formula  symmetry  case  method  mean-field Néel temperature by the fit to orders [K]
CrVWO6  P42nm  transition: Néel  r2SCAN+U fit to orders, mean field  140